Simulation summary

tetragonal La2Ni2Cu (space group P4/mbm) by r²SCAN -> permittivity at 633 nm (ε1) -5.1, permittivity at 633 nm (ε2) 23
triclinic C14H16N4O4Sn (space group P-1) by r2SCAN+rVV10 -> calculated least direct gap 2.80 eV, calculated band gap with spin-orbit coupling 2.78 eV